DFT results

## wurtzite AlN in P63mc, Hf on Al's site next to Zn on Al's site, charge +1, spin 1/2, about Cs symmetry, nucleus: N with 3 Al at 1.85 to 1.88 Å and 1 Zn at 1.96 Å, 3.31 Å from the atom with the most spin, mean of 2 alike
HSE06 results
atomic p spin population ρ_p (PAW sphere): 0.042 electrons

## theta-Al2O3 in C2/m, Hf on Al's site, charge 0, spin 1/2, on the Al site with 6 O at a mean 1.93 Å, about Cs symmetry, nucleus: O with 3 Al at 1.80 to 1.99 Å and 1 Hf at 2.25 Å, 2.25 Å from the atom with the most spin, mean of 2 alike
HSE06 results
atomic p spin population ρ_p (PAW sphere): 0.004 electrons

## α-quartz germanium dioxide in #152, nitrogen–yttrium defect pair (NO–YGe), charge 0, spin 1, about C1 symmetry, nucleus: O with 1 Ge at 1.70 Å and 1 Y at 2.08 Å, 2.91 Å from the atom with the most spin
HSE06 results
atomic p spin population ρ_p (PAW sphere): 0.018 electrons

## monoclinic gallium oxide, iron–nitrogen defect pair (FeGa–NO), charge +1, spin 5/2, on the Ga site with 6 O at a mean 2.00 Å and the O site with 3 Ga at a mean 1.87 Å, about Cs symmetry, nucleus: O with 3 Ga at 1.87 to 2.09 Å and 1 Fe at 2.01 Å, 2.01 Å from the atom with the most spin
HSE06 results
atomic p spin population ρ_p (PAW sphere): 0.083 electrons

## orthorhombic HfO2 (hafnium oxide) in #29, aluminum–scandium defect pair (AlHf–ScHf), charge -1, spin 1/2, about C1 symmetry, nucleus: O with 1 Al at 1.91 Å, 1 Hf at 2.29 Å and 1 Sc at 2.57 Å, with the most spin
HSE06 results
remark: this charge is never the stable one; the electron may be partly the host's own
atomic p spin population ρ_p (PAW sphere): 0.629 electrons

## quartz (silica) in #154, tin–sodium defect pair (Sn(Si)–Na(i)), charge 0, spin 1/2, about C1 symmetry, nucleus: O with 2 Si at 1.61 to 1.62 Å, 3.46 Å from the atom with the most spin
HSE06 results
atomic p spin population ρ_p (PAW sphere): 0.007 electrons

## m-zirconia, substitutional palladium on the zirconium site (PdZr), charge +2, spin 1, about C1 symmetry, nucleus: O with 1 Pd at 2.10 Å and 3 Zr at 2.20 to 2.53 Å, 3.13 Å from the atom with the most spin
HSE06 results
remark: a lower, rearranged state exists
atomic p spin population ρ_p (PAW sphere): 0.049 electrons

## ordered Hf0.5Zr0.5O2 in #7, substitutional platinum on the hafnium site (PtHf), polar orthorhombic phase, Hf and Zr in alternate (001) planes, charge -1, spin 1/2, about C1 symmetry, nucleus: O with 1 Hf at 2.03 Å and 2 Zr at 2.03 to 2.13 Å, 2.81 Å from the atom with the most spin
HSE06 results
atomic p spin population ρ_p (PAW sphere): 0.012 electrons

## cubic yttrium oxide, substitutional iron on the yttrium site (FeY), charge +1, spin 2, on the Y site with 6 O at a mean 2.28 Å, about Ci symmetry, nucleus: O with 1 Fe at 1.94 Å and 3 Y at 2.37 to 2.43 Å, 1.94 Å from the atom with the most spin, mean of 2 alike
HSE06 results
atomic p spin population ρ_p (PAW sphere): -0.008 electrons

## hafnon (hafnium silicate), silicon–yttrium defect pair (SiHf–YHf), charge 0, spin 1/2, about Cs symmetry, nucleus: O with 1 Si at 1.70 Å and 1 Y at 2.50 Å, with the most spin
HSE06 results
remark: a lower, rearranged state exists
atomic p spin population ρ_p (PAW sphere): 0.690 electrons

## cubic MgO (magnesium oxide) in #225, fluorine–titanium defect pair (FO–TiMg), charge 0, spin 3/2, about Cs symmetry, nucleus: O with 6 Mg at 2.09 to 2.14 Å, 4.58 Å from the atom with the most spin, mean of 2 alike
HSE06 results
atomic p spin population ρ_p (PAW sphere): 0.001 electrons

## BN in F-43m, vacancy of B next to interstitial H, charge -1, spin 1/2, about Cs symmetry, nucleus: N with 4 B at 1.56 to 1.58 Å, 2.43 Å from the atom with the most spin, mean of 2 alike
HSE06 results
atomic p spin population ρ_p (PAW sphere): 0.034 electrons